Computed values

compound & symmetry & case & functional & work function φ [eV] \\
\hline
palladium zinc antimonide Pd9ZnSb2 & P4/mmm & (1 1 1) facet & r2SCAN meta-GGA & 4.5 \\
Pd4Cu3 & C2/m & (110) surface & r2SCAN meta-GGA & 4.8 \\